Computed values

We ran r2SCAN+rVV10 on AlO3Sb (R-3) and found that its B/G is 1.38, its longitudinal wave speed cL is 4.52 km/s, its vt is 2.74 km/s, its average elastic wave velocity vm is 3.03 km/s, its θ_Debye is 375 K and its theoretical minimum κL is 0.96 W/m-K.

When InGa12Al6 (R-3m) is calculated with DFT (r2SCAN) (remark: metallic, and in good metals electrons carry most of the heat), the B/G is 3.17, the longitudinal wave speed cL is 4.11 km/s, the vt is 1.94 km/s, the average elastic wave velocity vm is 2.18 km/s, the θ_Debye is 245 K and the theoretical minimum κL is 0.63 W/m-K.

We ran DFT (r2SCAN) on Au2NbV2 (I4/mmm) (remark: metallic, and in good metals electrons carry most of the heat) and found that its B/G is 2.49, its longitudinal wave speed cL is 4.33 km/s, its vt is 2.21 km/s, its average elastic wave velocity vm is 2.48 km/s, its θ_Debye is 291 K and its theoretical minimum κL is 0.76 W/m-K.

We ran DFT (r2SCAN) on B4HfTa2 (Immm) (remark: metallic, and in good metals electrons carry most of the heat) and found that its B/G is 1.20, its longitudinal wave speed cL is 6.79 km/s, its vt is 4.26 km/s, its average elastic wave velocity vm is 4.69 km/s, its θ_Debye is 636 K and its theoretical minimum κL is 1.8 W/m-K.

When C7La4 (P2_1/c) is calculated with DFT (r2SCAN), the B/G is 2.36, the longitudinal wave speed cL is 5.25 km/s, the vt is 2.73 km/s, the average elastic wave velocity vm is 3.06 km/s, the θ_Debye is 350 K and the theoretical minimum κL is 0.88 W/m-K.

When Nb5O17Sr5 (Pnnm) is calculated with DFT (r2SCAN) (remark: metallic, and in good metals electrons carry most of the heat), the B/G is 1.78, the longitudinal wave speed cL is 6.26 km/s, the vt is 3.55 km/s, the average elastic wave velocity vm is 3.94 km/s, the θ_Debye is 490 K and the theoretical minimum κL is 1.3 W/m-K.

We ran DFT (r2SCAN) on O7Sn2Ta2 (Fd-3m) and found that its B/G is 1.80, its longitudinal wave speed cL is 6.06 km/s, its vt is 3.43 km/s, its average elastic wave velocity vm is 3.81 km/s, its θ_Debye is 475 K and its theoretical minimum κL is 1.3 W/m-K.

We ran DFT (r2SCAN) on In8Sr2Zn (P4/mmm) (remark: metallic, and in good metals electrons carry most of the heat) and found that its B/G is 2.16, its longitudinal wave speed cL is 3.12 km/s, its vt is 1.67 km/s, its average elastic wave velocity vm is 1.86 km/s, its θ_Debye is 185 K and its theoretical minimum κL is 0.40 W/m-K.

We ran DFT (r2SCAN) on AuTa8 (I4/mmm) (remark: metallic, and in good metals electrons carry most of the heat) and found that its B/G is 2.72, its longitudinal wave speed cL is 4.28 km/s, its vt is 2.13 km/s, its average elastic wave velocity vm is 2.39 km/s, its θ_Debye is 272 K and its theoretical minimum κL is 0.69 W/m-K.

When BaVNiP2 (I-4m2) is calculated with DFT (r2SCAN) (remark: metallic, and in good metals electrons carry most of the heat), the B/G is 1.75, the longitudinal wave speed cL is 5.12 km/s, the vt is 2.91 km/s, the average elastic wave velocity vm is 3.24 km/s, the θ_Debye is 358 K and the theoretical minimum κL is 0.84 W/m-K.

When BiCuSr (P6_3/mmc) is calculated with r2SCAN+rVV10, the B/G is 1.45, the longitudinal wave speed cL is 3.58 km/s, the vt is 2.14 km/s, the average elastic wave velocity vm is 2.37 km/s, the θ_Debye is 235 K and the theoretical minimum κL is 0.48 W/m-K.

When B5NdNiO10 (P2_1/c) is calculated with r2SCAN+U, the B/G is 1.99, the longitudinal wave speed cL is 7.91 km/s, the vt is 4.34 km/s, the average elastic wave velocity vm is 4.84 km/s, the θ_Debye is 689 K and the theoretical minimum κL is 2.1 W/m-K.

We ran DFT (r2SCAN) on MgO6Pt2Rh (Cmmm) and found that its B/G is 2.63, its longitudinal wave speed cL is 5.87 km/s, its vt is 2.94 km/s, its average elastic wave velocity vm is 3.30 km/s, its θ_Debye is 441 K and its theoretical minimum κL is 1.3 W/m-K.

We ran r2SCAN+U on CoO10P2Ti2 (P2_1/c) and found that its B/G is 1.84, its longitudinal wave speed cL is 7.09 km/s, its vt is 3.98 km/s, its average elastic wave velocity vm is 4.43 km/s, its θ_Debye is 583 K and its theoretical minimum κL is 1.6 W/m-K.

We ran DFT (r2SCAN) on Ga3PtY4 (Pmm2) (remark: metallic, and in good metals electrons carry most of the heat) and found that its B/G is 2.45, its longitudinal wave speed cL is 4.24 km/s, its vt is 2.18 km/s, its average elastic wave velocity vm is 2.44 km/s, its θ_Debye is 254 K and its theoretical minimum κL is 0.58 W/m-K.

When O24P7V4 (P-1) is calculated with r2SCAN+U, the B/G is 1.94, the longitudinal wave speed cL is 7.27 km/s, the vt is 4.02 km/s, the average elastic wave velocity vm is 4.48 km/s, the θ_Debye is 574 K and the theoretical minimum κL is 1.6 W/m-K.